Simulation summary

Formula	Case	Method	Remark	Result
amorphous In-Ga-Zn oxide (In:Ga:Zn = 3:2:1)	Ga atom (bonded to 4 O; 2.36 Å from the defect) at interstitial H (charge -1; as a hydroxyl; nearest metals Ga at 2.4 Å, In at 2.5 Å, In at 2.8 Å, In at 3.0 Å and In at 3.6 Å)	r2SCAN	such values missed their lab check; a learned potential made the glass; it may ionize in a larger cell; metals trap two of the electrons, and in HSE06 such forms are almost never as stable as charge +1	⁷¹Ga quadrupole coupling C_Q (eQV_zz/h) -19.5 MHz; ηQ 0.69
amorphous In-Ga oxide (In:Ga = 1:2)	Ga atom (bonded to 4 O at 1.82 to 1.92 Å) (the lower in coupling of 2 such), defect-free, quenched sample 6	r²SCAN with semicore states	such values missed their lab check; a learned potential made the glass	⁷¹Ga quadrupole coupling C_Q (eQV_zz/h) 11.4 MHz
amorphous indium gallium oxide with an atomic In:Ga ratio of 1:1	Ga atom (bonded to 5 O at 1.87 to 2.05 Å), defect-free, melt-quenched sample 6	r²SCAN with semicore states	such values missed their lab check; a learned potential made the glass	⁷¹Ga quadrupole coupling C_Q (eQV_zz/h) 19.4 MHz
amorphous 1:4:1 indium-gallium-zinc oxide	Ga atom (bonded to 4 O at 1.84 to 1.88 Å), defect-free, melt-quenched sample 8	r²SCAN with semicore states	such values missed their lab check; a learned potential made the glass	⁷¹Ga quadrupole coupling C_Q (eQV_zz/h) 21.1 MHz
amorphous gallium zinc oxide with an atomic Ga:Zn ratio of 1:1	Ga atom (with a share of the trapped electrons; neighbours O at 1.86, 1.87 and 1.89 Å; H at 1.53 Å; nearest metal Zn at 2.90 Å; 1.53 Å from the defect) at an O vacancy with one H 3.9 Å away (charge -1; as H on metal; the missing O was bonded to 3 Ga; the metals nearest to the vacant site are Ga at 1.3 Å, Ga at 1.5 Å, Zn at 1.8 Å, Zn at 3.2 Å and Zn at 3.3 Å)	LAK on r²SCAN geometries	such values missed their lab check; a learned potential made the glass; metals trap two of the electrons	⁷¹Ga quadrupole coupling C_Q (eQV_zz/h) -27.1 MHz; ηQ 0.37
amorphous gallium zinc oxide with an atomic Ga:Zn ratio of 1:2	Ga atom (bonded to 4 O; 3.88 Å from the defect) at interstitial H (charge -1; as a hydroxyl; nearest metals Ga at 2.4 Å, Zn at 2.4 Å, Zn at 2.5 Å, Zn at 2.6 Å and Zn at 2.7 Å)	r2SCAN	such values missed their lab check; a learned potential made the glass; metals trap two of the electrons, and in HSE06 such forms are almost never as stable as charge +1	⁷¹Ga quadrupole coupling C_Q (eQV_zz/h) -19.5 MHz; ηQ 0.32
amorphous 1:3:6 indium-gallium-zinc oxide	Ga atom (bonded to 4 O; 3.07 Å from the defect) (the higher in coupling of 2 such) at an O vacancy (charge +2; the missing O was bonded to 1 Ga and 2 Zn; nearest metals Zn at 2.3 Å, Zn at 2.4 Å, Zn at 2.9 Å, Ga at 3.0 Å and Ga at 3.1 Å)	HSE06 on r²SCAN geometries	such values missed their lab check; a learned potential made the glass; includes a lasting rearrangement of the glass	⁷¹Ga quadrupole coupling C_Q (eQV_zz/h) 18.5 MHz
amorphous 2:3:1 indium-gallium-zinc oxide	Ga atom (bonded to 4 O at 1.83 to 1.86 Å) (the 3rd highest in coupling of 3 such), defect-free, melt-quenched sample 7	r²SCAN with semicore states	such values missed their lab check; a learned potential made the glass	⁷¹Ga quadrupole coupling C_Q (eQV_zz/h) -8.3 MHz
amorphous 1:2:1 indium-gallium-zinc oxide	Ga atom (bonded to 4 O at 1.81 to 1.90 Å), defect-free, melt-quenched sample 8	LAK on r²SCAN geometries	such values missed their lab check; a learned potential made the glass	⁷¹Ga quadrupole coupling C_Q (eQV_zz/h) -20.6 MHz
amorphous 1:3:2 indium-gallium-zinc oxide	Ga atom (bonded to 5 O; 3.84 Å from the defect) at interstitial H (charge +1; as a hydroxyl; nearest metals Zn at 2.3 Å, Ga at 2.3 Å, Zn at 2.8 Å, Ga at 2.9 Å and Ga at 3.0 Å)	r2SCAN	such values missed their lab check; a learned potential made the glass; includes a lasting rearrangement of the glass	⁷¹Ga quadrupole coupling C_Q (eQV_zz/h) 13.9 MHz; ηQ 0.68
amorphous indium gallium oxide with an atomic In:Ga ratio of 1:5	Ga atom (bonded to 5 O at 1.85 to 2.23 Å), defect-free, melt-quenched sample 5	LAK on r²SCAN geometries	such values missed their lab check; a learned potential made the glass	⁷¹Ga quadrupole coupling C_Q (eQV_zz/h) 8.9 MHz
amorphous In-Ga-Zn oxide (In:Ga:Zn = 2:1:2)	Ga atom (bonded to 4 O at 1.81 to 1.92 Å), defect-free, quenched sample 5	r²SCAN with semicore states	such values missed their lab check; a learned potential made the glass; the sign means little, as η is near 1	⁷¹Ga quadrupole coupling C_Q (eQV_zz/h) 20.9 MHz
amorphous gallium zinc oxide with an atomic Ga:Zn ratio of 5:1	Ga atom (bonded to 4 O at 1.82 to 1.86 Å), defect-free, melt-quenched sample 8	r²SCAN with semicore states	such values missed their lab check; a learned potential made the glass; the sign means little, as η is near 1	⁷¹Ga quadrupole coupling C_Q (eQV_zz/h) -17.1 MHz
amorphous gallium zinc oxide with an atomic Ga:Zn ratio of 2:1	Ga atom (bonded to 4 O; 3.60 Å from the defect) at an O vacancy with one H 3.0 Å away (charge -1; as H on metal; the missing O was bonded to 2 Ga and 2 Zn; the metals nearest to the vacant site are Ga at 1.1 Å, Ga at 1.7 Å, Zn at 2.5 Å, Ga at 3.2 Å and Zn at 3.4 Å)	LAK on r²SCAN geometries	such values missed their lab check; a learned potential made the glass; metals trap two of the electrons; includes a lasting rearrangement of the glass	⁷¹Ga quadrupole coupling C_Q (eQV_zz/h) 20.9 MHz
amorphous 1:1:4 indium-gallium-zinc oxide	Ga atom (bonded to 4 O; 3.63 Å from the defect) at interstitial H (charge +1; as a hydroxyl; nearest metals Zn at 2.4 Å, In at 2.5 Å, Zn at 2.5 Å, In at 2.6 Å and Zn at 2.7 Å)	LAK on r²SCAN geometries	such values missed their lab check; a learned potential made the glass; includes a lasting rearrangement of the glass	⁷¹Ga quadrupole coupling C_Q (eQV_zz/h) -16.1 MHz
amorphous In-Ga oxide (In:Ga = 2:1)	Ga atom (bonded to 5 O; 2.54 Å from the defect) at an O vacancy with one H 2.8 Å away (charge -1; as H on metal; the missing O was bonded to 2 In and 2 Ga; the metals nearest to the vacant site are In at 1.8 Å, Ga at 1.9 Å, In at 2.2 Å, Ga at 2.5 Å and Ga at 3.6 Å)	r2SCAN	such values missed their lab check; a learned potential made the glass; metals trap two of the electrons, and in HSE06 such forms are almost never as stable as charge +1; includes a lasting rearrangement of the glass	⁷¹Ga quadrupole coupling C_Q (eQV_zz/h) 20.1 MHz; ηQ 0.40
Ga₂O₃ (amorphous)	Ga atom (bonded to 5 O; 3.92 Å from the defect) at interstitial H (charge -1; as a hydroxyl; nearest metals Ga at 2.4 Å, Ga at 2.5 Å, Ga at 2.7 Å, Ga at 2.9 Å and Ga at 3.2 Å)	HSE06 on r²SCAN geometries	such values missed their lab check; a learned potential made the glass; metals trap two of the electrons; includes a lasting rearrangement of the glass	⁷¹Ga quadrupole coupling C_Q (eQV_zz/h) 10.1 MHz
a-InGaZnO₄ model prepared by cooling at 3 K/ps	Ga atom (bonded to 5 O; 3.91 Å from the defect) at an O vacancy with one H 2.2 Å away (charge -1; as H on metal; the missing O was bonded to 1 In, 1 Ga and 2 Zn; the metals nearest to the vacant site are Ga at 1.7 Å, Zn at 1.8 Å, Zn at 2.3 Å, In at 2.4 Å and Zn at 2.9 Å)	r2SCAN	such values missed their lab check; a learned potential made the glass; metals trap two of the electrons, and in HSE06 such forms are almost never as stable as charge +1	⁷¹Ga quadrupole coupling C_Q (eQV_zz/h) -12.9 MHz; ηQ 0.73
amorphous 2:1:1 indium-gallium-zinc oxide	Ga atom (bonded to 4 O at 1.83 to 1.92 Å), defect-free, melt-quenched sample 8	LAK on r²SCAN geometries	such values missed their lab check; a learned potential made the glass	⁷¹Ga quadrupole coupling C_Q (eQV_zz/h) 16.4 MHz